{"formula": "α-cristobalite SiO2(101) surface with 4.9 single silanol groups/nm²", "case": "reaction Y-O-H* + AlMe3 → Y-O-AlMe2* + CH4 (next cycle's ligand exchange; following O-H* + YCp3 → O-Y(C5H5)2* + CpH and then O-Y(C5H5)2* + H2O → O-Y(C5H5)(OH)* + CpH and then O-Y(C5H5)(OH)* + H2O → O-Y(OH)2* + CpH; the grafted Y is bonded to three O and one OH of the surface), simulation cell of area 1.63 nm²", "xc": "HSE06-D3(BJ)//r²SCAN+rVV10", "remark": "a surface group had already gained or lost an atom, unlike in the equation; the starting fragment isn't quite the equation's", "lowest unoccupied level of the slab (after the step, with any gaseous product gone, relative to vacuum) [eV]": -1.54}
{"formula": "gas-phase oxidative addition Rh(MeCp) + CH4 → RhH(MeCp)(CH3)", "xc": "r²SCAN-D4//ωB97X-D3(BJ)", "remark": "the same calculation in ωB97M-V missed its lab check on activation energies", "transition-state enthalpy at 298 K (relative to the separated reactants, singlet path, step 2 of 2) [kJ/mol]": -24.4}
{"formula": "perovskite BaTiO3 with 4 K at Ba sites and 4 Ta at Ti sites among 8 formula units", "case": "one SQS cell, fully relaxed to zero stress, Cc symmetry, pseudocubic axes with a ≤ b ≤ c, single domain at 0 K, constant strain", "xc": "PBEsol", "remark": "the same calculation in r2SCAN+rVV10 missed its lab check; the cell is polar, so this may be a frozen ferroelectric's response", "lowest principal static permittivity": 68.3, "middle principal static permittivity": 74.6, "highest principal static permittivity": 125}
{"formula": "m-hafnium oxide", "case": "Sn-Sn pair (SnHf–SnHf), charge -1, spin 1/2, about C1 symmetry, nucleus: Hf with 7 O at 2.06 to 2.24 Å, 4.0 Å from the atom with the most spin", "xc": "r²SCAN on HSE06 geometries", "remark": "this charge is never the stable one; the isotropic part lacks core polarization", "isotropic ¹⁷⁷Hf hyperfine coupling a [MHz]": 9.01, "axial ¹⁷⁷Hf hyperfine coupling b (A∥ = a + 2b) [MHz]": 0.87}
{"formula": "the gas-phase dissociation Mg(OH)(OtBu) → Mg(OtBu) + OH", "xc": "CCSD(T)//ωB97X-D3(BJ)", "remark": "not checked against measurements", "bond dissociation energy at 0 K [eV]": 4.70}
{"formula": "amorphous ternary oxide containing indium and zinc in a mole ratio of 5 to 1", "case": "O atom (bonded to 2 In and 1 Zn; to 3 In and 1 Zn without the defect; 2.92 Å from the defect) at interstitial H (charge -1; as H on metal; nearest metals Zn at 1.7 Å, In at 2.2 Å, In at 2.4 Å, Zn at 3.1 Å and In at 3.1 Å)", "xc": "r2SCAN", "remark": "such values missed their lab check; a learned potential made the glass; usually not the lowest form at this charge; includes a lasting rearrangement of the glass; the sign means little, as η is near 1", "quadrupole coupling C_Q of ¹⁷O [MHz]": 5.19, "field-gradient asymmetry η": 0.92}
{"formula": "In2O3 with an amorphous structure", "case": "O atom (neighbours In at 2.07 Å (which has 5 O), In at 2.14 Å (5 O), In at 2.16 Å (6 O)), defect-free, melt-quenched sample 7, broadened by 1 eV, energy scale aligned to the experimental peak of ZnO", "xc": "r²SCAN with half a core hole", "remark": "such values missed their lab check; a learned potential made the glass", "onset of the O K-edge absorption (where the cross-section reaches 0.25 Mb) [eV]": 531.17, "centroid of the O K-edge absorption (over 528 to 548 eV) [eV]": 538.16, "peak energy of the O K-edge absorption (1st of 2 peaks) [eV]": 533.6, "peak energy of the O K-edge absorption (2nd of 2 peaks) [eV]": 543.0}
{"formula": "an extra Mg atom in amorphous SiOₓ with x = 1.75", "case": "charge 0, mean over cells", "xc": "PBEsol on r²SCAN geometries", "remark": "not checked against measurements; the glass is a bond-switching model; an electronic state is unsure", "barrier to migrate 10 Å from its lowest site [eV]": 2.28}
{"formula": "bare Al(111)", "case": "ordered monolayer of the thiol C2H6S (R-SH → RS* + ½ H2, R = ethyl), 3.63 molecules per nm², 1 per cell", "xc": "optB88-vdW on rev-vdW-DF2 geometries", "remark": "not checked against measurements; a thicker slab binds a little more weakly", "reaction energy per molecule (from the uncoated surface and the gas, negative if favourable) [eV]": -1.38}
{"formula": "MoO2Cl2 on a GaN(0001) slab with 75% as many F as top Ga atoms", "case": "molecular adsorption, coverage 0.95 nm⁻²", "xc": "r²SCAN+rVV10", "remark": "the slab has an unscreened polarization field; a bond of the surface opens", "shortest bond from adsorbate Mo to surface F [Å]": 2.16, "shortest bond from adsorbate O to surface Ga [Å]": 1.98, "largest change in Mo-O bond length on adsorption [Å]": 0.063, "largest change in Mo-Cl bond length on adsorption [Å]": -0.043}
{"formula": "Ir(111), with a quarter layer of O in fcc hollows (2×2)", "case": "surface Ir atom (bonded to O and 9 Ir, and to Co of the adsorbate; 1.1 Å below the adsorbate-free surface's top heavy atom) beside intact adsorbed Co(CO)3(NO), coverage 0.98 per nm²", "xc": "r²SCAN on r²SCAN+rVV10 geometries", "remark": "partly dissociated, with a bond stretched by over 18%; at best metastable, as a reacted form is lower", "Bader charge of Ir (ground state) [e]": 0.15, "Bader charge of Ir (with the core hole, counting its charge) [e]": -0.01}
{"formula": "cubic diamond (carbon)", "case": "substitutional Pd (PdC), μ_tot(q = +2) = 0 μB, μ_tot(q = +1) = 1 μB", "xc": "HSE06", "remark": "such values missed their lab check", "emission width at 0 K (electron capture at charge +2) [eV]": 0.23, "emission width at 0 K (hole capture at charge +1) [eV]": 0.22}
{"formula": "ZrN (zirconium nitride)", "sg": "Fm-3m, No. 225", "case": "vacancy-mediated Ca diffusion, substituting for Zr, as a complex with a vacant Zr site", "xc": "optB86b-vdW on r²SCAN geometries", "remark": "not checked against measurements", "solute-vacancy binding energy (positive if they attract) [eV]": 0.03}
{"formula": "H3PO4-assisted hydrolysis of the Si–H bond in Si(OH)3-H in aqueous solution", "case": "3 additional explicit water molecules, 1 M etchant, associative mechanism", "xc": "LC-ωPBE-D3(BJ)/SMD//B3LYP-D4", "remark": "this method missed its lab check; the change with temperature is unreliable", "log10 of the Eyring rate per bond in s⁻¹ (80 °C, 1 mol/L of etchant)": -3.6, "log10 of the Eyring rate per bond in s⁻¹ (160 °C, 1 mol/L of etchant)": -2.4}
{"formula": "GaP (gallium phosphide)", "sg": "F-43m, No. 216", "case": "PKA on the Ga sublattice, bonded to 4 P, 144-atom cell at 0 K", "xc": "r²SCAN molecular dynamics", "remark": "not checked against measurements", "mean threshold displacement energy (for any lasting damage, over 6 random directions) [eV]": 18.8, "lowest threshold displacement energy (for any lasting damage, of 10 directions tried) [eV]": 9.52, "mean threshold displacement energy (for a Frenkel pair, not necessarily of the struck atom, over 6 random directions) [eV]": 19.1, "lowest threshold displacement energy (for a Frenkel pair, not necessarily of the struck atom, of 10 directions tried) [eV]": 9.52}
{"formula": "a-In–Ga–Zn–O with cation ratio In:Ga:Zn = 10:1:1", "case": "O atom (bonded to 3 In and 1 Zn; 3.21 Å from the defect) at interstitial H (charge -1; as a hydroxyl; nearest metals In at 2.3 Å, Zn at 2.4 Å, In at 2.5 Å, In at 2.7 Å and In at 2.9 Å)", "xc": "r2SCAN", "remark": "not checked against measurements; a learned potential made the glass; it may ionize in a larger cell; metals trap two of the electrons, and in HSE06 such forms are almost never as stable as charge +1; includes a lasting rearrangement of the glass; without the cell's charged background, about 0.2 eV higher per unit of positive charge; with the core hole its sign may differ", "initial-state O 1s binding-energy shift (relative to its element's mean in the defect-free film) [eV]": 0.05, "initial-state O 1s binding-energy shift (relative to the same atom without the defect) [eV]": -0.08}